First-principles data

Sc2Pd5Al (Pbam) | r²SCAN | wavelength of the reflectance dip 690 nm | reflectivity at the dip 51 %
Y$_{8}$As$_{3}$PS$_{3}$ (R-3m) | r²SCAN | wavelength of the reflectance dip 580 nm | reflectivity at the dip 16 %